Simulation summary

compound & symmetry & method & result \\
\hline
Al$_2$RhCo & P4/mmm & r2SCAN & permittivity at 633 nm (ε1) 0.78; permittivity at 633 nm (ε2) 17 \\
Cs2NaEuF6 & Fm-3m & r2SCAN & formation energy -3.4 eV/atom \\
Cu$_2$BaS$_2$ & Fddd & r2SCAN & energy above hull 57 meV/atom; cohesive energy 4.22 eV/atom; density 5.45 g/cm³ \\
Au$_2$Pd$_3$Y & Cmmm & r2SCAN & reflectance (450 nm) 49 %; reflectance (550 nm) 48 %; reflectance (633 nm) 48 %; reflectance (650 nm) 48 % \\